Simulation summary

With r2SCAN+rVV10, we obtain for orthorhombic RhH3 (space group Cmcm, orthorhombic) a density ρ of 6.08 g/cc, a cohesive energy (E_coh) of 3.09 eV/atom and a total DOS at the Fermi energy of 0.184 per eV per atom. Calculations on orthorhombic SnCs5P3 (space group Pnma, orthorhombic) with r2SCAN yield a bulk modulus K of 13 GPa. Calculations on orthorhombic TlCs2As7 (space group P2_12_12_1, orthorhombic) (temperature: 300) with r2SCAN+rVV10 yield a r2SCAN BTE lattice thermal conductivity along c at 300 K of 0.17 W/m·K. Calculations on the cubic IrV6Si(210) surface (space group F4_132, cubic) with r2SCAN yield a surface energy of 2.97 J m⁻².